Computed values

compound  symmetry  experimental value  method  result
In8As7P  F-43m  -  r²SCAN+rVV10 shifted to the HSE06 gap  refractive index at long wavelengths 3.41; electronic permittivity 11.6; refractive index at 589 nm 3.79; onset of direct absorption at 1 per μm 0.60 eV; calculated onset above band gap 0.06 eV; onset of direct absorption at 10 per μm 2.11 eV
Ag2PdF4  I4/mmm  -  r²SCAN shifted to the HSE06 gap  refractive index at long wavelengths 1.79; electronic permittivity 3.21; refractive index at 589 nm 1.83; birefringence at long wavelengths 0.059; birefringence at 589 nm 0.060; Abbe number 27
NaPbYBr6  P-31c, No. 163  -  r²SCAN shifted to the HSE06 gap with spin–orbit coupling  refractive index at long wavelengths 1.99; electronic permittivity 3.96; refractive index at 589 nm 2.08; birefringence at long wavelengths 0.016; birefringence at 589 nm 0.015; Abbe number 15
Rb5KO3  P2/m  -  r²SCAN+rVV10 shifted to the HSE06 gap  refractive index at long wavelengths 1.78; electronic permittivity 3.16; refractive index at 589 nm 1.85; birefringence at long wavelengths 0.002; birefringence at 589 nm 0.003; Abbe number 14
KTaS4  C2/c, No. 15  -  r²SCAN+rVV10 shifted to the HSE06 gap  refractive index at long wavelengths 2.52; electronic permittivity 6.35; refractive index at 589 nm 3.07; birefringence at long wavelengths 0.386; birefringence at 589 nm 0.776; onset of direct absorption at 1 per μm 1.86 eV
ZnBeF4  I-4  -  r²SCAN shifted to the HSE06 gap  refractive index at long wavelengths 1.30; electronic permittivity 1.69; refractive index at 589 nm 1.31; birefringence at long wavelengths 0.004; birefringence at 589 nm 0.004; Abbe number 100
K2AuO2  I4/mmm  -  r²SCAN shifted to the HSE06 gap  refractive index at long wavelengths 2.06; electronic permittivity 4.24; refractive index at 589 nm 1.73; birefringence at long wavelengths 0.633; birefringence at 589 nm 0.957; onset of direct absorption at 1 per μm 1.73 eV
C25H31O2Rh  P1, No. 1  -  r²SCAN+rVV10 shifted to the HSE06 gap  refractive index at long wavelengths 1.77; electronic permittivity 3.15; refractive index at 589 nm 1.82; birefringence at long wavelengths 0.193; birefringence at 589 nm 0.230; Abbe number 23
MgCrSi2O6  P21/c, No. 14  -  r²SCAN+U shifted to the HSE06 gap  refractive index at long wavelengths 1.69; electronic permittivity 2.86; refractive index at 589 nm 1.71; birefringence at long wavelengths 0.011; birefringence at 589 nm 0.012; Abbe number 47
Na2Pb2US6  C2/m, No. 12  -  r²SCAN+rVV10 shifted to the HSE06 gap  refractive index at long wavelengths 2.60; electronic permittivity 6.76; refractive index at 589 nm 2.93; birefringence at long wavelengths 0.359; birefringence at 589 nm 0.583; onset of direct absorption at 1 per μm 2.43 eV
rubidium trisulfide  Cmc21, No. 36  -  r²SCAN+rVV10 shifted to the HSE06 gap  refractive index at long wavelengths 1.96; electronic permittivity 3.86; refractive index at 589 nm 2.06; birefringence at long wavelengths 0.334; birefringence at 589 nm 0.404; onset of direct absorption at 1 per μm 2.60 eV
CuClF4  P2/c, No. 13  -  r²SCAN+rVV10 shifted to the HSE06 gap  refractive index at long wavelengths 2.37; electronic permittivity 5.61; birefringence at long wavelengths 1.118; birefringence at 589 nm 1.909; onset of direct absorption at 1 per μm 1.46 eV; calculated onset above band gap 0.00 eV
MgFe3Cr2V(PO4)6  P1, No. 1  -  r²SCAN+U shifted to the HSE06 gap  refractive index at long wavelengths 1.84; electronic permittivity 3.37; refractive index at 589 nm 1.70; birefringence at long wavelengths 0.153; birefringence at 589 nm 0.256; onset of direct absorption at 1 per μm 1.76 eV
cubic Na3PSe4  I-43m  -  r²SCAN shifted to the HSE06 gap  refractive index at long wavelengths 2.23; electronic permittivity 4.98; refractive index at 589 nm 2.35; onset of direct absorption at 1 per μm 3.27 eV; calculated onset above band gap 1.18 eV; onset of direct absorption at 10 per μm 3.95 eV
LaMgAuTe3  P21/m, No. 11  -  r²SCAN shifted to the HSE06 gap with spin–orbit coupling  refractive index at long wavelengths 3.58; electronic permittivity 12.8; refractive index at 589 nm 4.05; birefringence at long wavelengths 0.731; birefringence at 589 nm 0.336; onset of direct absorption at 1 per μm 0.47 eV
AgTi4(PO4)6  P-1, No. 2  -  r²SCAN shifted to the HSE06 gap  refractive index at long wavelengths 2.04; electronic permittivity 4.16; refractive index at 589 nm 1.71; birefringence at long wavelengths 0.232; birefringence at 589 nm 0.228; onset of direct absorption at 1 per μm 1.37 eV
lithium manganate(V)  Pmn21, No. 31  -  r²SCAN+U shifted to the HSE06 gap  refractive index at long wavelengths 1.91; electronic permittivity 3.63; refractive index at 589 nm 1.97; birefringence at long wavelengths 0.012; birefringence at 589 nm 0.016; Abbe number 19
In5Br4Cl  R-3m, No. 166  -  r²SCAN+rVV10 shifted to the HSE06 gap  refractive index at long wavelengths 2.47; electronic permittivity 6.09; refractive index at 589 nm 2.75; birefringence at long wavelengths 0.009; birefringence at 589 nm 0.025; onset of direct absorption at 1 per μm 1.64 eV
NH4FeCl4  I41/a, No. 88  -  r²SCAN+U+rVV10 shifted to the HSE06 gap  refractive index at long wavelengths 1.73; electronic permittivity 3.00; refractive index at 589 nm 1.79; birefringence at long wavelengths 0.003; birefringence at 589 nm 0.002; Abbe number 16
CrGe2F6  C2/c, No. 15  -  r²SCAN+U+rVV10 shifted to the HSE06 gap  refractive index at long wavelengths 1.67; electronic permittivity 2.80; refractive index at 589 nm 1.70; birefringence at long wavelengths 0.040; birefringence at 589 nm 0.046; Abbe number 36
Li4Ni2OF7  Cm  -  r²SCAN+U shifted to the HSE06 gap  refractive index at long wavelengths 1.53; electronic permittivity 2.33; refractive index at 589 nm 1.56; birefringence at long wavelengths 0.111; birefringence at 589 nm 0.151; Abbe number 15
Ca3Mn2O8  R-3m, No. 166  -  r²SCAN+U shifted to the HSE06 gap  refractive index at long wavelengths 2.06; electronic permittivity 4.26; refractive index at 589 nm 2.14; birefringence at long wavelengths 0.022; birefringence at 589 nm 0.023; Abbe number 19
C14H16N2OPd  P-1, No. 2  -  r²SCAN+rVV10 shifted to the HSE06 gap  refractive index at long wavelengths 1.90; electronic permittivity 3.62; refractive index at 589 nm 2.00; birefringence at long wavelengths 0.427; birefringence at 589 nm 0.498; Abbe number 11
Li4I3Br  Pmn21, No. 31  -  r²SCAN shifted to the HSE06 gap with spin–orbit coupling  refractive index at long wavelengths 1.78; electronic permittivity 3.18; refractive index at 589 nm 1.82; birefringence at long wavelengths 0.007; birefringence at 589 nm 0.009; Abbe number 29
Rb3Bi2NpSe6  C2/m, No. 12  -  r²SCAN+rVV10 shifted to the HSE06 gap  refractive index at long wavelengths 2.57; electronic permittivity 6.58; refractive index at 589 nm 2.79; birefringence at long wavelengths 0.194; birefringence at 589 nm 0.272; onset of direct absorption at 1 per μm 2.59 eV
spinel ZnCo2S4  -  -  r²SCAN shifted to the HSE06 gap  refractive index at long wavelengths 3.08; electronic permittivity 9.46; refractive index at 589 nm 3.50; onset of direct absorption at 1 per μm 2.49 eV; calculated onset above band gap 0.76 eV; onset of direct absorption at 10 per μm 2.71 eV
K3Tl3CdF8  R-3m  -  r²SCAN shifted to the HSE06 gap  refractive index at long wavelengths 1.67; electronic permittivity 2.77; refractive index at 589 nm 1.70; birefringence at long wavelengths 0.017; birefringence at 589 nm 0.026; Abbe number 26
Rb2CeSnSe4  P2/m, No. 10  -  r²SCAN+rVV10 shifted to the HSE06 gap  refractive index at long wavelengths 2.82; electronic permittivity 7.93; refractive index at 589 nm 2.74; birefringence at long wavelengths 0.793; birefringence at 589 nm 0.495; onset of direct absorption at 1 per μm 0.94 eV
Cs3Sm2BiTe6  C2/m, No. 12  -  r²SCAN+rVV10 shifted to the HSE06 gap  refractive index at long wavelengths 2.66; electronic permittivity 7.09; refractive index at 589 nm 3.04; birefringence at long wavelengths 0.175; birefringence at 589 nm 0.324; onset of direct absorption at 1 per μm 2.81 eV
AgBiOTe  P4/nmm  -  r²SCAN shifted to the HSE06 gap with spin–orbit coupling  refractive index at long wavelengths 4.05; electronic permittivity 16.4; refractive index at 589 nm 4.09; birefringence at long wavelengths 0.309; birefringence at 589 nm 0.909; onset of direct absorption at 1 per μm 0.65 eV
CaP2N4  Cc, No. 9  -  r²SCAN shifted to the HSE06 gap  refractive index at long wavelengths 2.01; electronic permittivity 4.03; refractive index at 589 nm 2.04; birefringence at long wavelengths 0.068; birefringence at 589 nm 0.073; Abbe number 42
yttrium sulfide  R-3c, No. 167  Y2S3 (P21/m): refractive index = 2.61 (at 589 nm, only one index listed)  r²SCAN+rVV10 shifted to the HSE06 gap  refractive index at long wavelengths 2.33; electronic permittivity 5.45; refractive index at 589 nm 2.46; birefringence at long wavelengths 0.032; birefringence at 589 nm 0.037; Abbe number 14